Computed values

Calculations on MoO$_{2}$(CH$_{3}$)Cl adsorbed on the Mo(111) surface with rev-vdW-DF2 (remark: some starts fell apart, so it may be short-lived) yield a length of the Mo–Cl bond in the adsorbed state of 2.57 Å and a length of the Mo–O bond in the adsorbed state of 2.04 Å.